Calculated properties

Crystal & Case & Method & Remark & Result \\
\hline
unsupported (111) nanosheet comprising 6 cationic layers of orthorhombic Pca21-Hf$_{0.5}$Zr$_{0.5}$O$_{2}$ & polar axis c, Hf and Zr in alternate planes, with 1 × (OH⁻ added on the positive face and H⁺ added on the negative face), doped with 1 La for Hf and 1 interstitial H per 45 Å² cell, dopants in the outermost cation layer at the polarization's negative face & r2SCAN on r2SCAN+rVV10 geometries & not checked against measurements; sensitive to the arrangement of H & vacuum-level step change ΔΔE_vac (doped minus undoped, positive minus negative side of the polarisation) 1.01 eV \\
a free-standing (001) film of 6 cation layers cut from polar orthorhombic (Pca21) ZrO2 & polar axis c, 1×2 cell, with 2 × (OH⁻ added on the positive face and H⁺ added on the negative face), doped with 1 Be for Zr and 1 O vacancy per 53 Å² cell, dopants in the middle layers & r2SCAN on r2SCAN+rVV10 geometries & not checked against measurements; includes a rearrangement of a face; sensitive to the arrangement of H; its sign can depend on which middle layer the dopants took & vacuum-level step change ΔΔE_vac (doped minus undoped, positive minus negative side of the polarisation) -1.55 eV \\
unsupported (100) nanosheet comprising 6 cationic layers of orthorhombic Pca21-Hf$_{0.5}$Zr$_{0.5}$O$_{2}$ & polar axis c, Hf and Zr in alternate planes, 1×2 cell, bare, doped with 1 Y for Hf and 1 interstitial H per 51 Å² cell, dopants in the middle layers & r2SCAN on r2SCAN+rVV10 geometries & not checked against measurements; the doped film is only metastable; its sign can depend on which middle layer the dopants took & dopant-induced change in the vacuum energy difference across the slab (surface with higher E$_{vac}$ before doping minus the opposite surface) -0.33 eV \\
a free-standing (101) film of 6 cation layers cut from tetragonal (P42/nmc) Hf0.5Zr0.5O2 & indexed on a 3.6 × 3.6 × 5.2 Å cell, Hf and Zr in alternate planes, with 2 H2O taken up on each face, doped with 1 Si for Hf per 45 Å² cell, dopants in the outermost cation layer at the face with the higher vacuum level before doping & PBEsol on r2SCAN+rVV10 geometries & not checked against measurements; sensitive to the arrangement of H & dopant-induced change in the vacuum energy difference across the slab (surface with higher E$_{vac}$ before doping minus the opposite surface) -0.20 eV \\
slab model of the tetragonal ZrO$_{2}$ (101) surface (P42/nmc, free-standing, 6 cation layers) & indexed on a 3.6 × 3.6 × 5.2 Å cell, with 2 H2O taken up on each face, doped with 1 La for Zr and 1 interstitial H per 45 Å² cell, dopants in the outermost cation layer & r2SCAN on r2SCAN+rVV10 geometries & not checked against measurements; includes a lasting rearrangement of the host; sensitive to the arrangement of H & ΔE$_{vac}$(doped) − ΔE$_{vac}$(undoped) with ΔE$_{vac}$ taken as dopant-side face minus far face -0.52 eV \\
unsupported (001) nanosheet comprising 6 cationic layers of orthorhombic Pca21-Hf$_{0.5}$Zr$_{0.5}$O$_{2}$ & c polar axis, Hf and Zr ordered in alternate planes, 1×2 lateral cell, 2 pairs of OH⁻ (positive face) and H⁺ (negative face), 2 Sm at Hf sites plus 1 O vacancy per 53 Å² cell, dopants in the surface cation layer of the negative face & LDA on r2SCAN+rVV10 geometries & not checked against measurements; includes a lasting rearrangement of the host; sensitive to the arrangement of H & vacuum-level step change ΔΔE_vac (doped minus undoped, positive minus negative side of the polarisation) -0.73 eV \\
slab model of the tetragonal Hf$_{0.5}$Zr$_{0.5}$O$_{2}$ (101) surface (P42/nmc, free-standing, 6 cation layers) & indexed on a 3.6 × 3.6 × 5.2 Å cell, Hf and Zr in alternate planes, with 2 H2O taken up on each face, doped with 2 Gd for Hf and 1 O vacancy per 45 Å² cell, dopants in the second cation layer at the face with the higher vacuum level before doping & r2SCAN on r2SCAN+rVV10 geometries & not checked against measurements; includes a lasting rearrangement of the host; includes a move of the O vacancy to the surface; sensitive to the arrangement of H & dopant-induced change in the vacuum energy difference across the slab (surface with higher E$_{vac}$ before doping minus the opposite surface) -1.75 eV \\
unsupported (111) nanosheet comprising 6 cationic layers of orthorhombic Pca21-HfO$_{2}$ & polar axis c, 1 OH⁻ on the positive face and 1 H⁺ on the negative face, with 2 La for Hf and 1 O vacancy per 45 Å² cell, dopants in the middle layers & LDA on r2SCAN+rVV10 geometries & not checked against measurements; sensitive to the arrangement of H; its sign can depend on which middle layer the dopants took & vacuum-level step change ΔΔE_vac (doped minus undoped, positive minus negative side of the polarisation) 0.00 eV \\